Simulation summary

TaCaSr<sub>2</sub>O<sub>6</sub> (C2/m) was studied in r²SCAN, where its average net Bader charge per Sr atom equals 1.63 e, its average net Bader charge per Ca atom equals 1.57 e, its average net Bader charge per Ta atom equals 3.00 e and its average net Bader charge per O atom equals -1.31 e.